DFT results

With r2SCAN+rVV10, we obtain for a surface O atom (bonded to H and 3 La; 0.2 Å below the adsorbate-free surface's top heavy atom) beside reacted SiHCl3 (split into Cl2HSi (on O) and Cl (on La)) on hydroxylated hexagonal La2O3(0001), with 10.0 OH per nm² (coverage 0.83 per nm²) (remark: one of several forms of this termination; the surface is metastable, as it has a lower form; other products may be lower) a d(O–H) of 0.96 angstrom, a length of the shortest oxygen–lanthanum bond of 2.44 angstrom and a distance from O to its farthest bonded La neighbor of 2.96 angstrom.
Calculations on an ordered monolayer of the phosphonic acid C12H27O3P (R-PO(OH)2 → RPO3H* + ½ H2, R = dodecyl) on pristine (111) facet of Ni (areal density 4.81 nm⁻², 1-molecule supercell) with r2SCAN+rVV10 on rev-vdW-DF2 geometries (remark: not checked against measurements) yield an average reaction energy per adsorbate (uncoated surface and gas as reference, negative = favourable) of -2.79 eV and a work function of the surface without the monolayer of 5.02 eV.
Calculations on the F-F pair (F_O–F_O) in rutile (TiO₂) (charge +1, spin 1/2, about C1 symmetry, nucleus: F with 3 Ti at 2.12 to 2.14 Å, part of the defect, 4.06 Å from the atom with the most spin) with HSE06 (remark: this charge is never the stable one; in a test radical the isotropic part was over 25% off the all-electron value) yield a smallest-magnitude principal value of the ¹⁹F hyperfine tensor of -0.82 MHz, an intermediate-magnitude principal value of the ¹⁹F hyperfine tensor of -0.85 MHz, a principal fluorine-19 hyperfine coupling of greatest magnitude of 1.65 MHz and a core-polarization contribution to the isotropic ¹⁹F hyperfine constant of 0.04 MHz.
With harmonic transition-state theory on RPBE//rev-vdW-DF2, we obtain for the reaction AlH3(N(CH3)3)* → AlH2(N(CH3)3)* + H* on Mo(110) precovered with 14.3 Al per nm² (1.12 nm² cell) (remark: may be too fast, as any rise to the separated fragments isn't counted) a log10 k_fwd (s⁻¹) at 200 °C of 10.6, a log10 k_fwd (s⁻¹) at 300 °C of 11.1, a log10 k_fwd (s⁻¹) at 400 °C of 11.5 and a log10 of the reaction probability per gas-surface collision at 300 °C of -0.2.